DFT results

With transition-state theory on optB88-vdW//r2SCAN+rVV10, we obtain for the reaction Hf(NMe2)4 → Hf(NMe2)3* + NMe2* (Hf(NMe2)4 = tetrakis(dimethylamido)hafnium) at a full inhibitor layer of butanethiol (bound by BuSH → C4H9S* + ½ H2; 5.3 per nm²), less one molecule per cell, on W(110), with half a layer of O in threefold hollows (2×1) (1.70 nm² cell, gas at 10 Pa) (remark: not checked against measurements; from a constrained structure, not a true saddle; the final products' energy is unknown; the reference layer relaxed to a lower form; with estimated vibrations) a log10 of the site-normalised net rate (s⁻¹) at 150 °C, parallel reactions not considered of -36.3, a log10 of the site-normalised net rate (s⁻¹) at 250 °C, parallel reactions not considered of -30.7 and a log10 of the site-normalised net rate (s⁻¹) at 350 °C, parallel reactions not considered of -26.9.